First-principles data

| Formula | Symmetry | Method | Calculated energy gap [eV] |
|---|---|---|---|
| CuAsSe2 | Cmc21 | DFT-HSE06 | 0.00 |
| BaLaTiN3 | C2/c | DFT-HSE06 | 2.66 |
| BeZnAsI | Cc | r²SCAN+rVV10 | 2.35 |
| NiNb3F18 | R-3 | DFT-HSE06 | 3.30 |